We ran r2SCAN+U on CuGeF6 [No. 2] and found that its density is 4.47 g/cm³ and its energy above competing phases is -77 meV/atom.

We ran r²SCAN on Tl2BiInS4 [No. 166] and found that its density is 6.94 g/cm³, its energy above competing phases is 15 meV/atom and its cohesive energy is 3.17 eV/atom.

We ran r²SCAN on antiperovskite Sc3InB [Pm-3m] (no spin) and found that its density is 4.22 g/cm³, its cohesive energy is 4.62 eV/atom and its states at Fermi level is 0.835 per eV per atom.

We ran r2SCAN+rVV10 on ScSbTe3 [No. 15] and found that its density is 5.53 g/cm³, its energy above competing phases is 22 meV/atom and its cohesive energy is 3.67 eV/atom.

We ran vdW-DF-cx on La2GeTe7 [No. 35] and found that its density is 6.72 g/cm³, its energy above competing phases is 30 meV/atom and its states at Fermi level is 0.33 per eV per atom.

When MnCo2 [No. 139] is calculated with r²SCAN, the density is 8.13 g/cm³, the energy above competing phases is 13 meV/atom, the cohesive energy is 4.35 eV/atom and the states at Fermi level is 0.34 per eV per atom.

We ran r2SCAN+rVV10 on Be2GeS4 [No. 121] and found that its density is 2.99 g/cm³, its energy above competing phases is 28 meV/atom and its cohesive energy is 4.30 eV/atom.

We ran r²SCAN on ThZr6Ni7In3PbBi3 [No. 146] and found that its density is 9.23 g/cm³, its energy above competing phases is 26 meV/atom and its cohesive energy is 4.80 eV/atom.

Measurements on ZnTe (F-43m) find a cohesive energy of 2.28 eV per atom (heats of formation). Measurements on ZnTe (zincblende, F-43m) find a density of 5.72 g/cm³ (300 K). When ZnTe [P6422] is calculated with r2SCAN+rVV10, the density is 6.29 g/cm³, the energy above competing phases is 141 meV/atom and the cohesive energy is 2.49 eV/atom.

When YGa [No. 63] is calculated with r²SCAN, the density is 5.51 g/cm³, the energy above competing phases is -34 meV/atom, the cohesive energy is 4.24 eV/atom and the states at Fermi level is 0.53 per eV per atom.

When ZrNi2B2C [P4/nmm] is calculated with r²SCAN, the density is 6.62 g/cm³, the cohesive energy is 6.33 eV/atom and the states at Fermi level is 0.387 per eV per atom.

When V5MoSi2 [No. 115] is calculated with r²SCAN, the density is 6.46 g/cm³, the cohesive energy is 5.30 eV/atom and the states at Fermi level is 1.107 per eV per atom.